Simulation summary

In the lab, BaTiO3 (Pm-3m) shows a refractive index of 2.4 (cubic perovskite, single crystal). In the lab, BaTiO3 (P4mm) shows an electronic permittivity of 5.76 (approximate, square of visible refractive index 2.4) and a size of the birefringence of 0.064 (single crystal, at 600 nm).
Task: estimate the AK13 result for cubic barium metatitanate.
Answer: mean high-frequency relative permittivity 6.157, polarization-averaged long-wavelength refractive index 2.481 and ne − no 0.000

Q: What does DFT-HSE06 give for Mg3Cd2ZnTe6 in P-4m2, no. 115 (uniaxially strained by +1% along [001])?
A: The lattice parameter a is 4.532 Å, the unit-cell edge length c is 19.55 Å, the density is 4.667 g/cc, the average nearest-neighbor distance is 2.776 Å, the shortest Zn–neighbor distance in the first coordination shell is 2.703 Å and the longest Zn–neighbour distance in the first coordination sphere is 2.703 Å.

Task: estimate the DFT-HSE06 result for Pb3ZnSSe3 in Amm2 (at 2 GPa).
Answer: lattice parameter a 4.193 Å, b 11.43 Å, unit-cell edge length c 8.866 Å, density 7.473 g/cc, average nearest-neighbor distance 2.649 Å and shortest Pb–neighbor distance in the first coordination shell 2.743 Å

Q: What does TM give for HfNbSnS6 in Cm (remark: doubtful: it includes the strain energy of another functional's geometry)?
A: The heat of formation is -1.07 eV atom⁻¹.